Within DFT (r2SCAN), cubic tetramanganese nitride (Mn4N) in Pm-3m (-1.5% (110) biaxial strain) is found to have a calculated band gap of 0.00 eV.

tetragonal Ti2VSn in P42/mmc was studied in DFT-PBEsol, where its volume equals 16.5 Å³/atom.

Within DFT-PBEsol, rhombohedral MgLa2CrO6 in R-3 (+1.6% (0001) biaxial strain) is found to have a density of states within about 0.2 eV of the Fermi level of 0.532 states/eV per atom, a spin polarisation near the Fermi level of 100 %, a largest spin moment on one atom of 1.877 μB, an energy relative to the unstrained cell of 5.653 meV/atom and a mean in-plane stress, positive in tension of 5.046 GPa.

Within DFT-PBEsol, trigonal AISe (AgInSe2) in P3m1 is found to have a mean Fermi velocity of 2.900 10⁵ m/s.

tetragonal LiTiZr2O6 in I4/m was studied in RPA@r²SCAN, where its formation energy equals -2.85 eV/atom.

Within PET-OMat-S (machine-learned potential), tetragonal LiInGeSe4 in I-4 (remark: without LO-TO splitting) is found to have a highest zone-center phonon frequency of 292 cm-1.

Within mBJ, trigonal YScCu2O4 in P-3m1 (-2.4% (0001) biaxial strain) is found to have a mean electron effective mass of 1.19 m_e.

orthorhombic Co5Ge3 in Cmmm (+2.4% (010) biaxial strain) was studied in DFT (r2SCAN), where its density of states within about 0.2 eV of the Fermi level equals 0.610 states/eV per atom, its spin polarisation near the Fermi level equals -9.81 % and its largest spin moment on one atom equals 1.316 μB.

Within hybrid DFT (HSE06), YCu2BiO2Se2 in Cm is found to have a density of 7.588 g/cm³, a mean distance to the nearest neighbour of 2.384 Å, a lattice constant a of 16.52 Å, a lattice constant b of 5.504 Å, a lattice constant c of 8.878 Å and a β of the conventional cell of 90.13 °.

Within MACE-MPA-0 (machine-learned potential), trigonal IrAgCu2Al4 in P3m1 is found to have an elastic constant C44 of 32.23 GPa, a Poisson's ratio (Hill average) of 0.372, a longitudinal speed of sound in a polycrystal of 4.827 km/s, a transverse speed of sound in a polycrystal of 2.176 km/s and an elastic Debye temperature of 294.3 K.

cubic YReFe4 in F-43m was studied in DFT (r2SCAN), where its volume equals 14.5 Å³/atom.

rhombohedral Mn4Co8Ge3Si in R-3m was studied in PET-OMat-S (machine-learned potential), where its elastic constant C44 equals 78.26 GPa, its Poisson's ratio (Hill average) equals 0.304, its longitudinal speed of sound in a polycrystal equals 6.203 km/s, its transverse speed of sound in a polycrystal equals 3.289 km/s and its elastic Debye temperature equals 482.8 K.